First-principles data

Within r2SCAN+rVV10//rev-vdW-DF2, the reaction Al(CH3)2Cl* → Al(CH3)2* + Cl* on Al-terminated γ-TiAl(110) precovered with 4.4 N(CH3)2 per nm² (slab cell with a surface area of 1.37 nm²) (remark: the same calculation in rev-vdW-DF2 missed its lab check on clean surfaces' barriers; the saddle has no imaginary mode on a rigid slab; the layer rearranges into a higher form than its reference, and a lower one may exist; the slab's lower magnetic state isn't used) is found to have an intrinsic activation energy of the surface step, from the adsorbed reactant of 0.76 eV and a transition-state energy referenced to the vapor-phase reactant of 0.20 eV.
Within B3LYP-D4/C-PCM, the second transition state (TS2) on the pathway in which HF2⁻ attacks Si(OH)3-N(CH3)SiH3 (a cluster representing SiCN) in water and breaks its Si–N bond (3 further explicit waters, etchant at 1 mol/L, associative path; at this point: Si-N breaks) is found to have a distance between the central Si and the leaving N of 2.383 angstrom and a magnitude of the unstable-mode frequency of 155 cm-1.